DFT results

Crystal  Space group  Functional  Result
Sr2PdAuIn4  Amm2  PBEsol  theoretical band gap 0.0 eV
C24Cl16N2  P21/c  SevenNet-l3i5+D3(BJ) (machine-learned potential)  bulk modulus 9 GPa